Task: estimate the r²SCAN result for TiReB (Cmcm) (remark: +0.97 eV and +2.54 eV on other faces).
Answer: r²SCAN adsorption energy difference ΔE_H* − ΔE_N* 1.052 eV

Q: What does r²SCAN give for alpha-Ta₅Si₃ (remark: +2.11 eV on another face)?
A: The r²SCAN adsorption energy difference ΔE_H* − ΔE_N* is 1.69 eV.